{"formula": "orthorhombic ordered Sr0.75Ca0.25S", "sg": "#65", "xc": "DFT-HSE06", "average volume per atom [Å³ per atom]": 26}
{"formula": "(100) monoclinic ordered Hf0.5Ti0.5S2 surface", "sg": "#4", "case": "11.6 Å thin film", "xc": "DFT-HSE06", "average nearest-neighbor distance ⟨d_NN⟩ [Å]": 2.388, "geometric slab thickness excluding atomic radii [Å]": 10.90, "smallest interatomic separation [Å]": 2.216}
{"formula": "(110) tetragonal GaMn2Cr surface", "sg": "#123", "case": "6.0 Å thin film", "xc": "DFT-r2SCAN", "remark": "doubtful", "surface formation energy [J/m^2]": 1.9}
{"formula": "hexagonal Ag5Au", "sg": "#189", "xc": "DFT-PBEsol", "density of states within about 0.4 eV of the Fermi energy [states/eV per atom]": 0.276}